First-principles data

[r²SCAN] MnZn₂ (No. 189): average net Bader charge per Mn atom = 0.42 e, average net Bader charge per Zn atom = -0.21 e
[r²SCAN] Sc5HfP6 (C2/m): average net Bader charge per Sc atom = 1.69 e, average net Bader charge per Hf atom = 1.93 e, average net Bader charge per P atom = -1.73 e
[r2SCAN+rVV10] K₃Pa₃PuSe₈ (No. 166): average net Bader charge per K atom = 0.80 e, average net Bader charge per Pa atom = 1.98 e, average net Bader charge per Pu atom = 1.61 e, average net Bader charge per Se atom = -1.25 e
[r²SCAN] L10 PdPt: average net Bader charge per Pd atom = 0.14 e, average net Bader charge per Pt atom = -0.14 e
[r2SCAN+rVV10] C₂H₄O₂N₂ (No. 14): average net Bader charge per C atom = 1.51 e, average net Bader charge per H atom = 0.34 e, average net Bader charge per O atom = -1.25 e, average net Bader charge per N atom = -0.94 e
[r²SCAN] AgAlSeS (No. 24): average net Bader charge per Ag atom = 0.40 e, average net Bader charge per Al atom = 2.29 e, average net Bader charge per Se atom = -1.30 e, average net Bader charge per S atom = -1.40 e
[r²SCAN] Cm3P2S (Immm): mean net Bader charge per curium atom = 1.60 e, average net Bader charge per P atom = -1.70 e, average net Bader charge per S atom = -1.40 e
[r²SCAN] Sr2InTeO6 (P21/c): average net Bader charge per Sr atom = 1.64 e, average net Bader charge per In atom = 1.89 e, average net Bader charge per Te atom = 2.86 e, average net Bader charge per O atom = -1.34 e
[r²SCAN] Mg2In8Al (P4/mmm): average net Bader charge per Mg atom = 1.43 e, average net Bader charge per In atom = -0.41 e, average net Bader charge per Al atom = 0.44 e
[r²SCAN] BaIn₃Ga (No. 63): average net Bader charge per Ba atom = 1.25 e, average net Bader charge per In atom = -0.26 e, average net Bader charge per Ga atom = -0.48 e
[r²SCAN] Y₂Ni₁₅Ga₂ (No. 166): average net Bader charge per Y atom = 1.75 e, average net Bader charge per Ni atom = -0.27 e, average net Bader charge per Ga atom = 0.28 e
[r2SCAN+rVV10] Ag5InTe6 (C2/m): average net Bader charge per Ag atom = 0.19 e, average net Bader charge per In atom = 0.82 e, average net Bader charge per Te atom = -0.30 e
[r²SCAN] TlGeClF₆ (No. 1): average net Bader charge per Tl atom = 1.78 e, average net Bader charge per Ge atom = 2.79 e, average net Bader charge per Cl atom = -0.32 e, average net Bader charge per F atom = -0.71 e
[r²SCAN] SrNiZn₂Ga (No. 44): average net Bader charge per Sr atom = 1.38 e, average net Bader charge per Ni atom = -0.48 e, average net Bader charge per Zn atom = -0.26 e, average net Bader charge per Ga atom = -0.38 e
[r²SCAN] ErTl (Pm-3m): average net Bader charge per Er atom = 1.38 e, average net Bader charge per Tl atom = -1.38 e
[r²SCAN] Ag₆NbF₁₂ (No. 148): average net Bader charge per Ag atom = 0.88 e, average net Bader charge per Nb atom = 3.14 e, average net Bader charge per F atom = -0.70 e